[r2SCAN+rVV10] SrSn3Se4 in Pm: u_rms(Sr) along a at 298 K = 0.105 angstrom, Sr rms displacement from equilibrium along b, ⟨u_b²⟩^(1/2), at 298 K = 0.100 angstrom, root-mean-square displacement of strontium along the c axis at 298 K = 0.131 angstrom, u_rms(Sn) along a at 298 K = 0.136 angstrom, Sn rms displacement from equilibrium along b, ⟨u_b²⟩^(1/2), at 298 K = 0.125 angstrom, root-mean-square displacement of tin along the c axis at 298 K = 0.155 angstrom
[r2SCAN] TiMnCo2Ir2In2 in P-4m2: electric field gradient V_zz at Ir = -5.39 ×10²¹ V/m², Ir quadrupolar asymmetry parameter η_Q = 0.89, magnitude of the Ir quadrupole coupling constant = 106 MHz, highest Ir NQR frequency = 59.8 MHz
[r2SCAN] CaMg2(PO4)2 in P-3, at 600 K: κ_ph = 2.0 W/m·K, isotopically pure κ_ph = 2.0 W/m·K, lattice contribution to the thermal conductivity with 100 nm grains = 1.9 W/m·K, lattice contribution to the thermal diffusivity = 0.75 mm²/s, heat-capacity-weighted relative anharmonic linewidth (% of phonon frequency) = 4.6
[r2SCAN+rVV10] cesium silver copper bromide CsAgCu2Br6 in P-1: magnetic moment per atom = 0.00 μ_B/atom
[r2SCAN] Mg-Ag-Au compound MgAg4Au4 in I4/mmm, Mössbauer signal from 197Au nuclei: Au quadrupole splitting = 0.47 mm/s, electric field gradient V_zz at Au = 4.24 ×10²¹ V/m², Au quadrupolar asymmetry parameter η_Q = 0.54
[r2SCAN] Pt-Ag-Zn compound PtAgZn2 in Pmmm: electric field gradient V_zz at Pt = -14.6 ×10²¹ V/m², Pt quadrupolar asymmetry parameter η_Q = 0.73
[r2SCAN+rVV10 shifted to the HSE06 gap] C14H17BF2N4 in P-1: ideal PCE at 0.5 μm absorber thickness (direct transitions only) = 21.9 %
[r2SCAN + SOC] cesium manganese palladium fluoride Cs4Mn2PdF12 in I4_1/amd: anisotropy energy E_ani = -0.19 meV per magnetic atom
[r2SCAN+rVV10] Zn5Te4S in Imm2: u_rms(Zn) along a at 298 K = 0.122 angstrom, Zn rms displacement from equilibrium along b, ⟨u_b²⟩^(1/2), at 298 K = 0.117 angstrom, root-mean-square displacement of zinc along the c axis at 298 K = 0.121 angstrom, u_rms(Te) along a at 298 K = 0.105 angstrom, Te rms displacement from equilibrium along b, ⟨u_b²⟩^(1/2), at 298 K = 0.100 angstrom, root-mean-square displacement of tellurium along the c axis at 298 K = 0.105 angstrom
[r2SCAN+rVV10 with HSE06 band edges] kermesite (Sb2OS2) in P-1, O_{S} defect, site 2i at 0.49 0.21 0.81, in the growth that favours it most (remark: further charges may be stable): defect formation enthalpy with the Fermi energy at midgap = 0.47 eV
[r2SCAN+rVV10 with HSE06 band edges] ScVTe2O8 in P2_1/c, Zr_{Sc} defect, in the growth that favours it most (remark: further charges may be stable): defect formation enthalpy with the Fermi energy at midgap = -0.10 eV
[r2SCAN] V-Au-Al compound VAu8Al2 in Cm: V quadrupolar asymmetry parameter η_Q = 0.27
[HSE06] rubidium zirconium fluoride Rb3ZrF8 in I-42m: computed energy gap = 0.21 eV
[r2SCAN shifted to the HSE06 gap] silver chromium oxide AgCrO4 in P2_1/c: coefficient of direct absorption for 589 nm light = 22 per μm
[r2SCAN] CsCrP2S7 in C2, at 600 K: lattice thermal conductivity (κ_l) along [100] = 0.92 W/m·K, lattice thermal conductivity along [010] = 0.51 W/m·K, κ_lat (c axis) = 0.17 W/m·K
[r2SCAN] Ba-Rh-Au-In compound Ba2RhAu3In4 in P-4m2: Ba quadrupolar asymmetry parameter η_Q = 0.00
[r2SCAN + SOC] lanthanum lead phosphide La5Pb3P in P6_3/mcm (remark: The undoped crystal's own electrons and holes change the coefficient by 10 μV/K or more up to 10²⁰ per cm³ at 300 K, up to 10²¹ at 600 K and up to 10²¹ at 900 K, and the second set's often at heavier doping and lower temperature too. Those values, of which some even have their sign reversed, hang on the gap, and on giving electrons and holes the same relaxation time. r2SCAN can close a real gap): thermoelectric power of the undoped crystal at 300 K = -48 μV K⁻¹
[HSE06 + SOC] Ge4Se3S in P-1: intrinsic Seebeck coefficient at 600 K with DOS scattering = -574 μV K⁻¹
[r2SCAN with HSE06 band edges] copper tungsten oxide Cu2WO4 in P-1, Nb_{W} defect, site 2i at 0.35 0.64 0.77, in the growth that favours it most (remark: further charges may be stable): defect formation enthalpy with the Fermi energy at midgap = -0.09 eV
[HSE06] barium iron oxide BaFeO3 in P6_3/mmc: computed energy gap = 0.47 eV
[r2SCAN + SOC] Ni-Ir compound NiIr3 in P4/mmm: orbital magnetic moment of nickel with spins along c = 0.022 μB, orbital moment per Ni atom (M ∥ a) = 0.015 μB
[r2SCAN] lithium calcium osmium oxide LiCa3OsO6 in R-3c, V_{Ca}× defect, Ca-rich (remark: ends as Li on Ca's site beside a vacancy of Li): net magnetic moment change Δμ = 0.1 μB
[r2SCAN] Fe2Ir in C2/m, 193Ir Mössbauer spectrum: Ir quadrupole splitting = 0.30 mm/s, electric field gradient V_zz at Ir = 1.78 ×10²¹ V/m², Ir quadrupolar asymmetry parameter η_Q = 0.74
[r2SCAN] PbOs(PO4)2 in C2/m, Mössbauer signal from 189Os nuclei: quadrupolar coupling constant at the Os nucleus = -24.92 mm/s, electric field gradient V_zz at Os = -35.0 ×10²¹ V/m², Os quadrupolar asymmetry parameter η_Q = 0.63
[r2SCAN+U] Ba2CoSbO6 in C2/m: ΔE_f = -2.27 eV per atom
[r2SCAN] strontium gold scandium sulfide SrAuScS3 in Pnma: electric field gradient V_zz at Au = 23.3 ×10²¹ V/m², Au quadrupolar asymmetry parameter η_Q = 0.10
[r2SCAN] calcium gold silicide Ca2AuSi in P2_1/m, Mössbauer signal from 197Au nuclei: Au quadrupole splitting = 5.39 mm/s, electric field gradient V_zz at Au = 44.8 ×10²¹ V/m², Au quadrupolar asymmetry parameter η_Q = 0.93
[r2SCAN and r2SCAN+rVV10] InAlS3 in Cmc21 (remark: signs depend on the cell's orientation): EO coefficient r33 = -0.59 pm/V
[HSE06] CsVS3 in P-1: computed direct band gap = 1.59 eV
[r2SCAN] Zr-Ir-In compound Zr6IrIn2 in P-62m: electric field gradient V_zz at Ir = 49.5 ×10²¹ V/m², Ir quadrupolar asymmetry parameter η_Q = 0.00, magnitude of the Ir quadrupole coupling constant = 977 MHz, highest Ir NQR frequency = 489 MHz
[HSE06] θ-Al2O3 in C2/m, Si on Al's site next to a vacancy of O (remark: some electrons of Si_Al–v_O(-4) may be the host's own; Si_Al–v_O(-4) may not be converged): spin magnetic moment in the -4 charge state = 1 μB
[HSE06 + SOC] AlP0.5Sb0.5/GaAs0.3125Sb0.6875 on InP(001) (remark: the electron barrier from the first layer into the second and hole barrier from the first layer into the second missed their lab checks): conduction band offset E_c(GaAs0.3125Sb0.6875) − E_c(AlP0.5Sb0.5) = -0.066 eV